Computed values

Formula, Symmetry, System, Functional, Remark, Result
Sb3Te2S2, No. 12, -, r2SCAN+rVV10, -, ΔH_f -0.10 eV atom⁻¹
Mg6Ge2Si, No. 71, -, r2SCAN, -, ΔH_f -0.31 eV atom⁻¹
FeAlF5, Immm, -, r2SCAN+U, -, calculated minimum direct energy gap 3.83 eV
half-Heusler LiMgP (210), No. 216, -, r2SCAN, perhaps lowered by a distortion, surface energy per unit area 0.14 J m⁻²
Ca2HgSb, No. 38, -, r2SCAN+rVV10, -, calculated density 5.80 g/cc; energy relative to competing phases 36 meV/atom; atomization energy per atom 2.92 eV atom⁻¹; electronic density of states at the Fermi level N(E_F) 0.22 per eV per atom
Mg3WN4, Pmn21, "gap: G0W0, wavelength: 589, thickness: 500", r2SCAN with independent particles and G0W0's gap, -, polarization anisotropy of the absorption onset 0.02 eV; absorption coefficient at 589 nm 0.00 per μm; photovoltaic efficiency limit for an absorber thickness of 500 nm 0.0 %; ion-clamped dielectric constant within the independent-particle approximation (IPA) 4.58; ν_d 29.4
MgAl2S4, No. 82, -, r2SCAN+rVV10, -, calculated density 2.25 g/cc; energy relative to competing phases 22 meV/atom; atomization energy per atom 4.48 eV atom⁻¹
TbTl, No. 221, -, r2SCAN+rVV10, -, ΔH_f -0.50 eV atom⁻¹
gamma-Pb3V2O8, -, -, HSE06, -, calculated bandgap 4.29 eV
InMo3Se3, P63/m, -, r2SCAN, -, volume 22.8 A^3/atom
CaPt6Ga4, P-6m2, (30-31) surface, r2SCAN, -, surface energy per unit area 1.39 J m⁻²
D019 Fe3Sn, No. 194, -, r2SCAN, -, ΔH_f 0.06 eV atom⁻¹